- PbSi3Ge4 [R3m]: r²SCAN (remark: without LO-TO splitting) top zone-centre optical mode 393 cm^-1
- Mo<sub>2</sub>NiRu [Pmmm]: r2SCAN+rVV10 average volume per atom 14 Å³/atom
- CaCu<sub>3</sub>Ti<sub>2</sub> [P4/mmm]: GGA-PBEsol elastic constant C<sub>13</sub> 76.12 GPa, elastic constant C<sub>33</sub> 151.9 GPa, elastic constant C<sub>44</sub> 41.70 GPa, maximum local spin moment 0.429 μ_B, ν<sub>VRH</sub> 0.343, longitudinal acoustic velocity (polycrystalline average) 4.957 km s⁻¹
- Li<sub>2</sub>SnSrTe<sub>4</sub> [I-42m]: r²SCAN average volume per atom 32 Å³/atom